Formula, Space group, Case, Method, Remark, Ionization potential [eV]
MgSn2GeO4, Pm, "free-standing 2D crystal, layer count 2", LDA, doubtful, 4.45